pristine (10$\bar{1}$0) facet of β-phase Si$_3$N$_4$, Cl atom (in Cl2Zr; bonded to Zr, and to Si of the surface) of reacted ZrCl4 (split into Cl2Zr (on N and Si) and 2 × Cl (on Si)), θ = 0.76 nm⁻² | r²SCAN on r²SCAN+rVV10 geometries (remark: other products may be lower) | Bader effective charge of chlorine in the ground state -0.74 e | Bader charge on core-ionised Cl, counting the hole's positive charge 0.00 e | Bader electrons gained by the adsorbate upon core-hole creation (overestimates the charge transfer) 0.29
amorphous indium gallium oxide with an atomic In:Ga ratio of 1:1, hydroxyl's H at interstitial H (charge -1; with two electrons trapped on metals) | LAK on r²SCAN geometries (remark: such values missed their lab check, which had only other elements; a learned potential made the glass; some sites may ionize in a larger cell; some sites aren't minima in HSE06; most sites include a lasting rearrangement of the glass; most sites are probably less stable than at charge +1) | ²H NQCC magnitude abs(C_Q), averaged over the 7 sites where its O is bonded to 3 In 0.236 MHz | unsigned quadrupolar coupling C_Q of the ²H nucleus, average of the 7 sites where its oxygen atom has bonds to 1 In and 1 Ga 0.234 MHz
NbAl3 (space group I4/mmm), Ge on Al's site, the lowest of the inequivalent sites, rich limits set by the pure elements or spontaneous vacancies, ignoring other compounds | DFT-r2SCAN (remark: not checked against measurements) | heat of solution of bulk germanium at the Nb-rich limit -0.14 eV | heat of solution of bulk germanium at the Al-rich limit 0.50 eV
interstitial C at the interfaces of SiO$_2$ with both polar surfaces of 4H-SiC, 2.1 Å into the amorphous SiO2 from interface 1, the Si face, (0001), of 4H-SiC against SiO2, bonded to 1 O at charge +2, bonded to 1 H + 1 O + 1 Si at charge -1 | DFT-r2SCAN (remark: one site in one model; one charge is only metastable; the defect moves or rebonds away from this site; the same calculation in HSE06 missed its lab check) | trap energy E$_T$ − E$_V$ for the 0/-1 transition, with E$_V$ of 4H-SiC 3.08 eV
zinc blende ZnSe, vacancy–vacancy complex ($\mathrm{V_{Zn}}$–$\mathrm{V_{Se}}$), energetically preferred configuration in each charge state | DFT-HSE06 (remark: not checked against measurements) | trap level E$_t$ − E$_v$ (1+/0) 0.09 eV | shift per unit pressure of the (+1/0) defect level measured from the valence band edge, E$_T$ − E$_V$ -33 meV/GPa | pressure coefficient of the energy separation from the (+1/0) level up to the CBM 105 meV/GPa
solid Ga(hfac)(Me)2, molecular crystal, space group I41/a, 8 formula units per primitive cell, hypothetical packing copied from the In analogue, an ordered model of a disordered crystal | PBE0-D4//rev-vdW-DF2 (remark: the same calculation in rev-vdW-DF2 missed its lab check on differences between like compounds) | solid-to-gas enthalpy change at 298 K 60.5 kJ mol⁻¹
θ-TaN(0001), with a full layer of NH in the places of the next N, band of the antisymmetric Ta-N stretch of NH bonded to three Ta (mixed with the skeletal bend at NH bonded to three Ta; the higher in wavenumber of 2 such; 7 modes per cell), computational cell 0.9 nm² in area | r²SCAN+rVV10 (remark: such values missed their lab check in r2SCAN+rVV10; an idealized termination) | harmonic vibrational frequency (intensity-weighted average) 506 cm^-1 | harmonic frequency with H replaced by D 436 cm^-1
gaseous Cu(acac)(SMe2), name: (acetylacetonato)(dimethyl sulfide)copper | G0W0@ωB97X-D3(BJ)//ωB97X-D3(BJ) (remark: not checked against measurements) | binding energy of occupied level 13, counted from the highest, with levels of like energy grouped 13.2 eV | binding energy of occupied level 14, counted from the highest, with levels of like energy grouped 13.7 eV | binding energy of occupied level 15, counted from the highest, with levels of like energy grouped 13.9 eV | binding energy of occupied level 16, counted from the highest, with levels of like energy grouped 14.5 eV | binding energy of occupied level 17, counted from the highest, with levels of like energy grouped 15.0 eV | binding energy of occupied level 18, counted from the highest, with levels of like energy grouped 15.4 eV
bare (100) face of TiN, Si atom (bonded to 2 F, and to N of the surface) of intact adsorbed SiF2, θ = 0.86 nm⁻² | RPBE ΔSCF on r²SCAN+rVV10 geometries (remark: its lab check passed, but had no case like this) | BE(Si 2p3/2) relative to the Fermi edge with single-line experimental calibration 101.34 eV
hydrogen interstitial near the interface between monoclinic ZrO$_2$(001) and amorphous SiO$_2$, amorphous SiO$_2$ layer, 0.7 Å away from interface 1, bonded to 1 oxygen when the charge is +1 and to 1 silicon when it is -1 | TASK (remark: one site in one model; a metastable level in HSE06; the same calculation in HSE06 missed its lab check) | ε(0/-1) − E$_{VBM}$ (monoclinic ZrO$_2$) 1.64 eV
zinc-blende SiGe (space group F-43m), Zn on Si's site, an ordered alloy, charge -1, spin 1/2, about Cs symmetry, nucleus: Ge with 4 Si at 2.40 to 2.41 Å, 3.89 Å from the atom with the most spin | r²SCAN on HSE06 geometries (remark: probably depends on the cell's size; the isotropic part lacks core polarization) | ⁷³Ge isotropic HF parameter a -4.32 MHz | anisotropic ⁷³Ge hyperfine coupling constant b (A∥ = a + 2b) -1.80 MHz
hydroxylated monoclinic HfO$_2$($\bar{1}$11), with 2.3 terminal OH and 2.3 bridging OH per nm², reaction O-H* + SiH2Me2 → O-SiHMe2* + H2 (first ligand exchange), simulation box cross-sectional area: 1.31 nm2 | r²SCAN+rVV10 (remark: other bonds change too) | H–H separation in the transition state (bond formed in the reaction) 0.95 angstrom | saddle-point distance R(Si···O) of the bond formed in the reaction 1.70 angstrom | saddle-point distance R(O···H) of the bond broken in the reaction 1.29 angstrom | saddle-point distance R(Si···H) of the bond broken in the reaction 1.86 angstrom | lower bound on the magnitude of the TS imaginary frequency 734 cm^-1